Calculated properties

formula & space group & theory & bulk modulus [GPa] \\
\hline
KTaS$_{4}$ & #15 & r2SCAN+rVV10 & 19 \\
GeSi2As4 & I-42m & r2SCAN meta-GGA & 58 \\